DFT results

Crystal  Symmetry  Theory  ΔH_mix relative to WRh2 (I4/mmm) and VRh2 (I4/mmm) [meV/atom]
Rh4 V1 W1  P2/m  PET-MAD-S 1.6 (machine-learned potential)  9.663